Simulation summary

LiScNCl (R3m) was studied in PET-MAD-S 1.6 (machine-learned potential), where its bulk elastic modulus equals 75 GPa.
Within GGA-PBE, the (010) surface of Hf2Ta3C5 (Immm) (9.0 Å film) (remark: doubtful: it includes the strain energy of another functional's geometry) is found to have an E_surf of 1.56 J/m².